crystal; case; theory; remark; one-third of the trace of the ¹⁷O hyperfine tensor [MHz]; smallest-magnitude ¹⁷O A-tensor principal component [MHz]; intermediate-magnitude principal value of the ¹⁷O hyperfine tensor [MHz]; principal value of A(¹⁷O) with the largest magnitude [MHz]
am-InGaZnO4; "O atom (neighbours Zn at 1.97 Å (which has 4 O), Zn at 1.98 Å (5 O), Zn at 1.98 Å (4 O), Zn at 2.02 Å (4 O); 3.22 Å from the defect) at an O vacancy holding one H (charge 0; as H on metal; the missing O was bonded to 2 Ga and 1 Zn; nearest metals Ga at 1.9 Å, Zn at 2.5 Å, Ga at 2.9 Å, Ga at 3.0 Å and In at 3.6 Å)"; LAK on r²SCAN geometries; "not checked against measurements; a learned potential made the glass; this form is never the stable one in HSE06"; -56.6; -46.2; -46.9; -76.8